Calculated properties

According to r2SCAN+rVV10, a top Co atom (originally bonded to 5 O) carrying 2 Cl and 1 CO (the surface has 2 H on its O atoms) on clean CoO(100) surface (1.42 nm² supercell) (remark: a state may be metastable; another spin state is close in energy; its electronic state is in doubt) has a Bader charge of the Co atom of 0.93 e, a total Bader charge of the ligands of -1.69 e, an outward displacement of the Co atom of 2.07 Å, a length of the Co atom's shortest bond to the surface of 2.06 Å and a number of the Co atom's remaining bonds to the surface of 1.